formula & space group & theory & result & experimental value \\
\hline
Rb2BaSnSe4 & #121 & r²SCAN+rVV10 & mean Rb Bader volume 26.9 Å3; mean Ba Bader volume 29.2 Å3; mean Sn Bader volume 21.0 Å3; mean Se Bader volume 39.3 Å3 & - \\
Rb4CrBr6 & #128 & r²SCAN+U+rVV10 & Bader partial charge averaged over Rb sites 0.84 e; Bader partial charge averaged over Cr sites 1.28 e; Bader partial charge averaged over Br sites -0.77 e & - \\
Sr2CoMoO6 & C2/m & HSE & theoretical energy gap 2.5 eV & - \\
ScTe & P63/mmc & r²SCAN & shear modulus G 34.2 GPa; modulus of elasticity in tension 87.9 GPa; transverse contraction ratio 0.29; ρ_calc 5.64 g/cc; incompressibility K 68.3 GPa; universal anisotropy index A^U 1.2 & ScTe (hexagonal, P63/mmc): density = 5.65 g/cm³ (298 K) \\